Calculations on the (010) surface of Ge4Te3Se (P2/c) with HSE06, as a correction to r2SCAN+rVV10 (remark: about 0.4 eV less on a face of like energy; the crystal distorts in a learned potential) yield an ionization energy I from DFT-HSE06 of 4.58 eV and a hybrid-functional (HSE06) electron affinity at the most stable facet of 3.99 eV.
With HSE06, we obtain for monoclinic Bi₂MnScO₆ (C2/c) a calculated E_gap of 3.38 eV.
Calculations on tetragonal In₂TeSe₂ (I4₁md) with r2SCANh yield a volume per atom of 35.2 Å³/atom.
Calculations on the (23-1) surface of Ti4GeSi7 (P-1) with r2SCAN+rVV10 yield a workfunction of 4.53 eV.